Calculated properties

CsK3Cu3Ag in Pmm2 / r2SCAN meta-GGA (remark: doubtful: two programs disagree under PBEsol) / c-axis length 12.15 angstrom
Si1 Ti1 V1 in P4/nmm, -2% strain applied along the [100] axis / HSEsol / electronic DOS in a window of about ±0.2 eV centered on the Fermi energy 0.387 states/eV per atom / strain energy -2.101 meV/atom / applied uniaxial stress (σ > 0 for tension) 1.389 GPa